First-principles data

We ran r2SCAN+rVV10 on GaLa₄S₂Se [P2/m, no. 10] and found that its width of the photon-energy range with hyperbolic dispersion is 0.00 eV and its mean ε2 over 800–2500 nm (interband only, no Drude term) is 21. We ran r2SCAN meta-GGA on intermetallic Ti₂Pd₉Au [P4/mmm, no. 123] and found that its width of the photon-energy range with hyperbolic dispersion is 0.00 eV and its mean ε2 over 800–2500 nm (interband only, no Drude term) is 36. We ran r2SCAN meta-GGA on BaMg11 [I41/amd] and found that its width of the photon-energy range with hyperbolic dispersion is 0.00 eV and its mean ε2 over 800–2500 nm (interband only, no Drude term) is 80. When Pd3PtGe2 [Ibam] is calculated with r2SCAN meta-GGA, the width of the photon-energy range with hyperbolic dispersion is 0.00 eV and the mean ε2 over 800–2500 nm (interband only, no Drude term) is 35. We ran r2SCAN meta-GGA on La8Zn2Ge [C2/m] and found that its width of the photon-energy range with hyperbolic dispersion is 0.00 eV and its mean ε2 over 800–2500 nm (interband only, no Drude term) is 55. When LaAcTh₂Sb₄ (lanthanum actinium thorium antimonide) [P2/m, no. 10] is calculated with r2SCAN+rVV10, the width of the photon-energy range with hyperbolic dispersion is 0.00 eV and the mean ε2 over 800–2500 nm (interband only, no Drude term) is 1.4. When intermetallic Sc₄IrZn₃ [P4/mmm, no. 123] is calculated with r2SCAN meta-GGA, the width of the photon-energy range with hyperbolic dispersion is 0.00 eV and the mean ε2 over 800–2500 nm (interband only, no Drude term) is 14. We ran r2SCAN meta-GGA on Hf2Ga3Al3 [Pmmm] and found that its width of the photon-energy range with hyperbolic dispersion is 0.00 eV and its mean ε2 over 800–2500 nm (interband only, no Drude term) is 39.